Crystal; Symmetry; Method; Result
ScZnIn; P63mc; r²SCAN; "theoretical density 6.21 g/cm3; decomposition energy ΔE_d (compound minus competing phases) -40 meV/atom; E_coh 3.11 eV per atom; DOS at the Fermi level 0.18 per eV per atom"
Na2CdS2; Pccn; r²SCAN; ΔE_f -1.08 eV per atom